Compound  Space group  System  Method  Remark  Local magnetic moment of the Fe defect atom, positive when parallel to the cell's total moment [μ_B]
NiSi  Pnma, orthorhombic  substitutional iron impurity at the silicon site  GGA-PBEsol  -  2.84
CoSi  P213  Fe on Co's site  GGA-PBEsol  it's magnetic in only some functionals  0.00
RuAl  Pm3̄m, cubic  substitutional iron impurity at the ruthenium site  RPBE  -  2.48
CoSi₂  Fm3̄m, cubic  substitutional iron impurity at the silicon site  RPBE  -  2.10
Al₃Sc  Pm3̄m, cubic  substitutional iron impurity at the scandium site  RPBE  -  2.41